Task: estimate the DFT (r2SCAN) result for zinc at the aluminum position (Zn_Al) (site 2 of 2) in orthorhombic Al3V12Ge (Pmmm, #47) (1/6 substitution).
Answer: energy of substitution 0.8 eV

Q: What does hybrid DFT (HSE06) give for a neutral H interstitial in LaIr4B4 (P42/n) (36-atom cell)?
A: The average DOS within approximately ±0.4 eV of the Fermi level is 0.215 states/eV per atom.

Q: What does WC give for monoclinic Zn2CaCs2Se2S2 (C2/m, #12)?
A: The volume per atom is 27 A^3/atom.

Q: What does rMS-RPBEl give for a tetragonal Ga2Au2Y(100) slab (I4/mmm, #139) (film thickness 4.0 Å)?
A: The average DOS within approximately ±0.2 eV of the Fermi level is 0.635 states/eV per atom.

Task: estimate the PBEsol+DMFT result for Mn2CoCuZn4 (Pmmm).
Answer: maximum PM-phase persistent d-shell moment 3.133 Bohr magnetons and max. instantaneous d moment 3.333 Bohr magnetons

Q: What does DFT (r2SCAN) give for a tetragonal Rh2CaGe2(100) slab (I4/mmm, #139) (film thickness 6.2 Å)?
A: The surface formation energy is 1.6 J/m^2.

Q: What does DFT (r2SCAN) give for a two-dimensional crystal of Pt3S2Te3Se (remark: doubtful)?
A: The ionization potential (IP) is 5.2 eV.

Task: estimate the DFT (r2SCAN) result for CsErS2 (R-3m).
Answer: net spin moment 0.8 μB/atom